Simulation summary

Task: estimate the PBE+D3(BJ) result for a sheet of Sb2SSeTe (space group P21/m) (2 layers).
Answer: ionization energy 4.88 eV

Q: What does PBEsol give for a thin (110)-oriented layer of PtSnTe4 (slab thickness ca. 11 Å, Miller indices {100} referred to the underlying cubic lattice)?
A: The ionization energy is 4.84 eV.

Task: estimate the LDA result for the (100) potassium aluminium tetrafluoride surface (space group No. 119) (18.3 Å slab).
Answer: ionization energy 9.20 eV

Q: What does PBEsol give for the (010) surface of Bi3SbSe3Te3 (space group Cm) (4.2 Å film)?
A: The ionization energy is 4.88 eV.

Q: What does PBEsol give for the (11-20) SeSnTeZn surface (space group No. 160) (8.1 Å slab)?
A: The ionization energy is 4.74 eV.

Task: estimate the PBEsol result for the (0001) tin(IV) oxide surface (space group No. 154) (6.4 Å slab).
Answer: ionization energy 8.05 eV
In experiments on SnO2 (P42/mnm), the ionisation energy is 7.9 eV.

Task: estimate the PBE+D3(BJ) result for an atomically thin sheet of hafnium trisulphide (space group No. 11) (3-layer slab).
Answer: ionization energy 5.87 eV

Task: estimate the PBEsol result for an atomically thin sheet of GaIn5Se6 (remark: doubtful).
Answer: ionization energy 6.01 eV

Task: estimate the LDA result for the (110) surface of chalcopyrite CdGeAs2 (space group I-42d) (6.3 Å film).
Answer: ionization energy 5.29 eV

Task: estimate the rev-vdW-DF2 result for the (100) Al2BaTe4 surface (space group No. 97) (16.9 Å slab).
Answer: ionization energy 5.44 eV

Q: What does HSE06 give for a thin (110)-oriented layer of muriate of potash (approximately 8 Å thick, with Na on the outermost K sites)?
A: The ionization energy is 6.91 eV.

Q: What does PBE give for the (110) surface of zinc-blende GaAs (space group F-43m) (16.3 Å film)?
A: The ionization energy is 4.91 eV.
Experiment gives the (110) surface of GaAs (F-43m) an ionisation energy of 5.56 eV ((110) face).